r²SCAN predicts that triclinic ordered LiIn0.5Al0.5Se0.5S1.5 (P1) (-1.6% biaxial strain in the (001) plane) has a lowest optical phonon frequency at Γ (imaginary shown as negative) of 88.27 cm⁻¹.

LAK gives monoclinic Al2InP2Sb (Cm) (+1.2% uniaxial strain along [100]) a calculated E_g^dir of 1.641 eV.

r²SCAN gives monoclinic Ag3InSr2 (Cm) (at 2 GPa) a density of states within about 0.2 eV of the Fermi energy of 0.560 states/eV per atom.

r²SCAN gives rhombohedral Cr3FeMo2 (R-3m) a formation energy from the elements of 0.31 eV/atom.

r²SCAN predicts that trigonal CSiSn (P-3m1) (+1.5% uniaxial strain along [1-100]) has a lowest optical phonon frequency at Γ (imaginary shown as negative) of 75.89 cm⁻¹.

PBEsol predicts that trigonal Ge5S4Se2Sn (P-3m1) (remark: without LO-TO splitting) has a highest-frequency Γ mode without LO–TO splitting of 245 cm⁻¹.

PBEsol predicts that orthorhombic ordered AlAs0.25Sb0.75 (Pmm2) has a bulk modulus K of 57 GPa.

M11 gives tetragonal Al2CS (P-4m2) a calculated E_g^dir of 7.166 eV.

PBEsol gives NbRh3 (Pm-3m) a density of states within about 0.2 eV of the Fermi energy of 0.551 states/eV per atom and an average band velocity magnitude at E_F of 5.320 10⁵ m/s.

PBEsol+D3(BJ) predicts that monoclinic AgRbS2Zn (C2/c) has a directionally averaged hole effective mass (harmonic mean) of 0.417 m_e.

r²SCAN predicts that hexagonal GeTi2 (P6_3/mmc) (on the lattice of Ti2Sn) has a mean nearest-neighbor separation of 2.757 Å and a mean distance d_avg of the 11 nearest atoms from the Ge site of 2.931 Å.

PBEsol gives orthorhombic Hg2MgMn2Te5 (Imm2) (remark: not the ground state) a bulk modulus K of 41 GPa.

HSE06 gives tetragonal CuFrLiPo2 (I-4m2) a formation energy from the elements of -0.58 eV/atom.

r²SCAN gives cubic Cu3Ni (Fm-3m) (on the lattice of Cu3Al) a calculated E_gap of 0.00 eV. When unstrained Cu0.75Ni0.25 (alloy, Fm-3m) is measured, the band gap is 0 eV (metallic, no gap).

SCAN gives rhombohedral AsAuSr2 (R3m) (remark: doubtful: it includes the strain energy of another functional's geometry) a formation energy from the elements of -1.04 eV/atom.

PBEsol predicts that cubic AuCu4Hf (F-43m) (+2% biaxial strain in the (001) plane, other dimensions held) has a calculated E_gap of 0.00 eV.